DFT results

LaLiTe2 [R-3m, #166] was studied in r²SCAN+rVV10, where its enthalpy of formation equals -1.59 eV per atom.

Within the Bethe-Salpeter equation (on r²SCAN's bands, from HSE06's gap), rock-salt barium sulfide [Fm-3m, #225] (gap: HSE06) is found to have an E_opt (lowest bright exciton, band gap from HSE06) of 2.97 eV.

KAuI4O12 [P1, #1] was studied in r²SCAN+rVV10, where its max. Brillouin FOM (n⁷p²/ρv) equals 1315.2 10⁻⁹ m² s/kg, its mean refractive index change per unit pressure equals 51.13 10⁻³ per GPa, its maximum stress-optic coefficient equals 36.07 per TPa and its maximum M_2 (longitudinal acoustic mode) equals 127.8 10⁻¹⁵ s³/kg.

Within r²SCAN+rVV10, Zn3Tl2SeS4 [R3m, #160] is found to have a density of 6.10 g/cc, a decomposition energy ΔE_d (compound minus competing phases) of 48 meV/atom and a cohesive energy of 3.15 eV per atom.

Within r²SCAN+rVV10, BiGdS3 [R3c, #161] is found to have a calculated VBM–CBM gap of 1.98 eV.

Within r²SCAN+rVV10, CoSrB [P4/nmm, #129] is found to have a net magnetization of 0.00 μB per atom.

Within r2SCAN, NbRuB3 [Cmcm] is found to have an atomic volume of 9.4 Å³ per atom.

Au2Y [I4/mmm, #139] was studied in r2SCAN, where its solar absorptivity of a planar surface equals 47 %, its quasi-static Q_LSPR (−ε_1/ε_2) at 633 nm equals 0.00, its reflectance at 633 nm equals 54 % and its visible light transmittance of a film 10 nm thick equals 27 %.